compound; symmetry; system; theory; remark; result
CuSi2; Fm-3m; -; hybrid DFT (HSE06); doubtful: it includes the strain energy of another functional's geometry; heat of formation 0.32 eV atom⁻¹
Ru2Al3; I4/mmm; -; DFT (r2SCAN); -; atomic volume 13.5 Å3/atom
CuS2C2O6F6; P-1; uniaxially strained by -0.5% along [010]; HSE06+D3(BJ); -; net magnetization 0.06 μ_B/atom
Pb2ZnWO6; I4/m; at 3 GPa; hybrid DFT (HSE06); -; "length of lattice vector a 5.580 angstrom; c 8.077 angstrom; crystal density 10.03 g/cm^3; mean nearest-neighbour distance 2.069 angstrom; minimum first-shell coordination distance d_min of W 1.913 angstrom; distance from W to its farthest first-shell neighbor 1.919 angstrom"